When ZrCdCu [P-6m2] is calculated with MACE-MPA-0 (machine-learned potential), the polycrystalline shear modulus in the Voigt-Reuss-Hill approximation is 39.99 GPa, the E_VRH is 105.3 GPa, the elastic stiffness coefficient c11 is 176.1 GPa, the elastic stiffness coefficient c12 is 84.68 GPa, the elastic stiffness coefficient c13 is 58.41 GPa and the elastic stiffness coefficient c33 is 128.2 GPa.
We ran PBEsol on SrCdCu4O6 [Pmm2] (biaxial ε∥ = +1.2%, (001) plane) (remark: without LO-TO splitting) and found that its highest-frequency Γ mode without LO–TO splitting is 609 cm⁻¹.
We ran PBEsol on Zr2TiPt [P4/mmm] and found that its formation enthalpy is -0.53 eV per atom.
We ran r2SCAN on ZnGaPO [Pca21] and found that its mass density is 4.839 g/cm3, its mean distance to the closest neighbouring atom is 2.060 Å, its cell parameter a is 6.087 Å, its unit-cell parameter b is 7.009 Å, its cell length c is 5.859 Å and its average P-site bond length (4 nearest neighbors) is 2.319 Å.